Task: estimate the r²SCAN result for the (110) Co₂CuAl₃ surface in P4/mmm, #123 (10.0 Å thin film).
Answer: electronic density of states near the Fermi level (within about 0.2 eV) 0.290 states/eV per atom, spin polarization near the Fermi level -9.39 % and maximum local spin moment 1.273 μB